DFT results

stannite-type CZGSe, +3.6% shear, axes [001] and [100] by CHGNet 0.3.0+D3(BJ) (machine-learned potential) -> lowest ω$_{opt}$(Γ) (< 0 if imaginary) 25.52 cm-1
orthorhombic GeCu$_2$O$_4$ [Fddd, no. 70], (110) biaxial strain, ε = +2% by CHGNet 0.3.0 (machine-learned potential) -> lowest ω$_{opt}$(Γ) (< 0 if imaginary) 84.60 cm-1
CaMoN2 [P63/mmc] by PBEsol+U -> lowest ω$_{opt}$(Γ) (< 0 if imaginary) 117.5 cm-1
orthorhombic Rb$_2$TlKH$_4$ [Cmmm, no. 65], same cell size and shape as CsRb$_2$KH$_4$ by revPBE0 -> lowest ω$_{opt}$(Γ) (< 0 if imaginary) -243.9 cm-1
tetragonal Ba$_3$Ca$_2$Bi$_2$O$_2$ [P$\bar{4}$m2, no. 115], same cell size and shape as Sr$_3$Ca$_2$Bi$_2$O$_2$ by GGA-PBEsol -> lowest ω$_{opt}$(Γ) (< 0 if imaginary) -148.4 cm-1
rhombohedral MgSc$_2$C [R$\bar{3}$m, no. 166], same cell size and shape as MgSc$_2$O by MACE-MPA-0 (machine-learned potential) -> lowest ω$_{opt}$(Γ) (< 0 if imaginary) 119.7 cm-1
tetragonal ordered Ba$_3$In$_{0.5}$Ga$_{0.5}$O$_5$ [I$\bar{4}$2m, no. 121], (001) biaxial strain, ε = +3% by r²SCAN -> lowest ω$_{opt}$(Γ) (< 0 if imaginary) -71.82 cm-1
rhombohedral nickel(II) telluride (NiTe) [R$\bar{3}$m, no. 166], +2% [1$\bar{1}$00] uniaxial strain by LDA -> lowest ω$_{opt}$(Γ) (< 0 if imaginary) 83.30 cm-1
Sn4CGe3 [P-4m2] by r²SCAN (remark: metallic, and in good metals electrons carry most of the heat; the lattice part leaves out scattering by electrons, so may be too high) -> lowest ω$_{opt}$(Γ) (< 0 if imaginary) 48.29 cm-1, average κ$_L$ at 300 K 16.27 W/mK, phonon thermal conductivity κ$_{ph}$ in the plane normal to c at 300 K 17.80 W/mK, κ$_L$,c(300 K) 13.19 W/mK, mean κ$_{lat}$ of the monoisotopic crystal at T = 300 K 17.56 W/mK
orthorhombic potassium metagallate (KGaO$_2$) [Pna2$_1$, no. 33] by r²SCAN -> lowest ω$_{opt}$(Γ) (< 0 if imaginary) 62.81 cm-1
rhombohedral ordered InAs$_{0.75}$Sb$_{0.25}$ [R3m, no. 160], (0001) biaxial strain, ε = -0.5% by r²SCAN -> lowest ω$_{opt}$(Γ) (< 0 if imaginary) 31.36 cm-1
trigonal NiPtSn$_2$ [P$\bar{3}$m1, no. 164], same cell size and shape as NiPtBi$_2$ by HSE06 -> lowest ω$_{opt}$(Γ) (< 0 if imaginary) 89.82 cm-1